First-principles data

ordered ZnSnSb0.5P1.5 (space group P2221, no. 17), (010) surface by r²SCAN → surface energy 0.59 J/m²
Ho2O2(SO4) (space group C2/c), (110) surface by r²SCAN → surface energy 0.95 J/m²
lanthanum oxytelluride (space group I4/mmm, no. 139), (105) surface by r²SCAN+rVV10 → surface energy 0.93 J/m²
CuNi4La (space group P-6m2, no. 187), (21-31) surface by r²SCAN → surface energy 1.80 J/m²
PbNi6Y12 (space group Im-3, no. 204), (411) surface by r²SCAN → surface energy 1.24 J/m²
Bi2SnSr2 (space group Cmc21, no. 36), (130) surface by r²SCAN+rVV10 → surface energy 0.53 J/m²
Hf2Hg (space group I4/mmm), (105) surface by r²SCAN → surface energy 1.71 J/m²
Ag2Mg10Ba (space group Fmmm, no. 69), (100) surface by r²SCAN → surface energy 0.75 J/m²
Al5Ti4 (space group I4/mmm, no. 139), (110) surface by r²SCAN → surface energy 1.95 J/m²
GaHf2 (space group I4/mcm, no. 140), (103) surface by r²SCAN → surface energy 2.17 J/m²
Ba3In2P4 (space group C2/c), (201) surface by r²SCAN+rVV10 → surface energy 0.68 J/m²
KAu3In4 (space group P4/mmm), (103) surface by r²SCAN+rVV10 → surface energy 0.74 J/m²
Sn2AgSe3 (space group Immm, no. 71), (123) surface by r²SCAN+rVV10 → surface energy 0.45 J/m²
NiNaB3O7 (space group Cmme, no. 67), (221) surface, no spin by r²SCAN+U → surface energy 1.14 J/m²
Pr2Rh2Cu (space group C2/c), (100) surface by r²SCAN → surface energy 1.20 J/m²
Ba4P2O (space group Pbca, no. 61), (001) surface by r²SCAN+rVV10 → surface energy 0.59 J/m²
Co12Mn5Y2 (space group R-3m, no. 166), (11-20) surface by r²SCAN → surface energy 1.86 J/m²
LaHI2 (space group P63/mmc, no. 194), (0001) surface by r²SCAN+rVV10 → surface energy 0.11 J/m²
HoCd3Pb (space group Imma), (011) surface by r²SCAN → surface energy 0.65 J/m²
Ba3InRu2O9 (space group P63/mmc), (0001) surface by r²SCAN → surface energy 0.97 J/m²
Cu3Pt4La2 (space group Cmce, no. 64), (011) surface by r²SCAN → surface energy 1.32 J/m²
Ca4LiB3N6 (space group Im-3m, no. 229), (321) surface by r²SCAN (remark: may be polar) → surface energy 1.36 J/m²
In5Hg4Te (space group C2/m, no. 12), (001) surface by r²SCAN+rVV10 → surface energy 0.54 J/m²
AlRuCo2 (space group Fm-3m, no. 225), (111) surface by r²SCAN → surface energy 2.62 J/m²
CuAu-I Ga0.5Al0.5As, (001) surface by r²SCAN+rVV10 → surface energy 1.09 J/m²
Li2CoO2F (space group P-3m1), (10-13) surface, no spin by r²SCAN+U → surface energy 1.27 J/m²
Co2FeSc (space group R-3m, no. 166), (02-21) surface by r²SCAN → surface energy 2.23 J/m²
ZrSc4N5 (space group I4/mmm, no. 139), (001) surface by r²SCAN → surface energy 1.47 J/m²
AlFe3Si2 (space group P6/mmm, no. 191), (21-30) surface by r²SCAN → surface energy 2.05 J/m²
alpha-niobium dioxide, (101) surface by r²SCAN (remark: perhaps lowered by a distortion) → surface energy 1.29 J/m²
NbSr3NaO6 (space group R-3c, no. 167), (11-20) surface by r²SCAN+rVV10 → surface energy 1.14 J/m²
WC-type niobium mononitride, (10-11) surface by r²SCAN → surface energy 3.04 J/m²